Task: estimate the harmonic transition-state theory on rev-vdW-DF2 result for MoO₂Br₂(ads) → MoO₂Br(ads) + Br(ads) on Mo(110) at a C₂H₅ precoverage of 3.6 nm⁻² (supercell area of 1.12 nm²) (remark: this method missed its lab check on clean surfaces' barriers; the layer rearranges into a higher form than its reference, and a lower one may exist; the barrier may be too high, as the path starts above the reactants' lowest state; the saddle has no imaginary mode on a rigid slab; may be too fast, as any rise to the separated fragments isn't counted).
Answer: log10 of the forward rate constant in s⁻¹ (200 °C) 3.6, log10 of the forward rate constant in s⁻¹ (300 °C) 5.1 and log10 of the forward rate constant in s⁻¹ (400 °C) 6.2

Task: estimate the harmonic transition-state theory on rev-vdW-DF2 result for SiF(CH₃)₂(a) → SiFCH₃(a) + CH₃(a) on the ruthenium (0001) surface (remark: this method missed its lab check on barriers).
Answer: log10 of the forward rate constant in s⁻¹ (200 °C) 10.5, log10 of the forward rate constant in s⁻¹ (300 °C) 10.9, log10 of the forward rate constant in s⁻¹ (400 °C) 11.1 and log10 of the backward rate constant in s⁻¹ (300 °C, per site at unit coverages) 6.1